| Formula | Functional | Remark | Result |
|---|---|---|---|
| rhombohedral CaSnF<sub>6</sub>(01-12) on a tetragonal HgCdTe<sub>2</sub>(100) [zincblende (110)] substrate | r²SCAN+rVV10 with HSE06 band edges | - | valence band step from the substrate to the film -6.19 eV; conduction band step from the substrate to the film 1.35 eV |
| Sb<sub>2</sub>O<sub>3</sub>(100)–Cu(001) interface | r²SCAN+rVV10 with HSE06 band edges | - | n-type Schottky barrier height 1.10 eV |
| TaN on BP(001) | r²SCAN with HSE06 band edges | this method failed a lab check: a barrier's change between two contacts on one III–V crystal; this method failed a lab check: a barrier's change between two nitrides or other such compounds on Si or Ge | n-type Schottky barrier height 1.07 eV; p-type Schottky barrier height 0.87 eV |
| rhombohedral Pt<sub>3</sub>Te<sub>4</sub>(0001)/monoclinic HfS<sub>3</sub>(001) Schottky contact | r²SCAN+rVV10 with HSE06 band edges | this method failed a lab check: a barrier's change between two metals on one substrate | n-type Schottky barrier height 0.24 eV; p-type Schottky barrier height 1.70 eV |
| LaOBr(001)–Au(001) interface | r²SCAN+rVV10 | - | separation between the metal and substrate slabs 2.98 Å |
| Al<sub>0.6</sub>Er<sub>0.4</sub>O<sub>1.5</sub> on a Si substrate | dielectric-dependent PBE0 | a learned potential made the glass; this method failed its lab check; 4f levels left out | calculated E<sub>g</sub> (insulator) 6.542 eV |
| tetragonal ScVO<sub>4</sub>(101) on a cubic Li<sub>2</sub>AgSb(110) substrate | r²SCAN+rVV10 with HSE06 band edges | - | valence band step from the substrate to the film -4.31 eV; conduction band step from the substrate to the film -0.84 eV |
| β-SiB<sub>3</sub>(110) on a rhombohedral LaCuO<sub>2</sub>(01-12) substrate | r²SCAN+rVV10 with HSE06 band edges | - | valence band step from the substrate to the film 1.41 eV; conduction band step from the substrate to the film -0.22 eV |
| film of cubic RbAu(110) on λ-LaBO<sub>3</sub>(011) | r²SCAN+rVV10 | - | work of separation W<sub>sep</sub> 0.91 J m-2; shortest interfacial contact distance 2.83 Å; dipole-induced potential shift at the interface 0.45 eV |
| Nb<sub>4</sub>N<sub>5</sub>/O-terminated diamond(001) interface | r²SCAN with HSE06 band edges | this method failed its lab check | n-type Schottky barrier height 4.16 eV; p-type Schottky barrier height 1.14 eV |
| ZrO<sub>2</sub> with a largely disordered CaCd metal gate, with 2 O/nm² at the interface | DFT (r2SCAN) | a learned potential made the glass; this method failed its lab check | effective metal work function 3.480 eV |
| film of A15 Nb<sub>3</sub>Te(110) on rhombohedral RbErO<sub>2</sub>(10-14) | r²SCAN+rVV10 | - | shortest interfacial contact distance 2.05 Å; dipole-induced potential shift at the interface 3.50 eV |
| cubic LaMg(111)/rocksaline MgMoN<sub>2</sub>(0001) Schottky contact | r²SCAN+rVV10 with HSE06 band edges | this method failed a lab check: a barrier's change between two metals on one substrate | n-type Schottky barrier height 1.02 eV; p-type Schottky barrier height 0.26 eV |
| crystalline NbZrC2 on amorphous HfSiO4 with 2 O/nm² between them | DFT (r2SCAN) | a learned potential made the glass; this method failed its lab check | effective metal work function 5.566 eV |
| film of bcc Ra(100) on cubic CoAl(110) | r²SCAN+rVV10 | - | work of separation W<sub>sep</sub> 1.58 J m-2; shortest interfacial contact distance 2.70 Å; contact potential difference Φ(film) − Φ(substrate) -2.70 eV |
| RhGe on Si(111) | r²SCAN with HSE06 band edges | - | n-type Schottky barrier height 0.49 eV; p-type Schottky barrier height 0.63 eV |